Within DFT (r2SCAN), an O atom (bonded to 2 Ga and 1 Zn; 2.49 Å from the defect) at interstitial H (charge +1; as a hydroxyl; nearest metals Zn at 2.4 Å, Ga at 2.4 Å, Zn at 2.4 Å, Ga at 2.6 Å and Zn at 3.0 Å) in amorphous gallium zinc oxide with an atomic Ga:Zn ratio of 1:1 (remark: not checked against measurements; a learned potential made the glass; without the cell's charged background, about 0.2 eV higher per unit of positive charge; with the core hole its sign may differ) is found to have an initial-state O 1s core-level binding energy shift relative to the O average in the defect-free film of -0.08 eV and an initial-state contribution to the O 1s binding energy shift, referenced to the same atom with no defect present of 0.06 eV.
An O atom (bonded to 2 Ga; 3.21 Å from the defect) at an O vacancy (charge +2; the missing O was bonded to 1 In and 2 Ga; nearest metals In at 2.1 Å, Ga at 2.2 Å, Ga at 2.4 Å, Ga at 3.0 Å and Ga at 3.7 Å) in amorphous In-Ga oxide (In:Ga = 1:2) was studied in DFT (r2SCAN) (remark: not checked against measurements; a learned potential made the glass; includes a lasting rearrangement of the glass; without the cell's charged background, about 0.2 eV higher per unit of positive charge; with the core hole its sign may differ), where its initial-state O 1s core-level binding energy shift relative to the O average in the defect-free film equals -0.68 eV and its initial-state contribution to the O 1s binding energy shift, referenced to the same atom with no defect present equals 0.14 eV.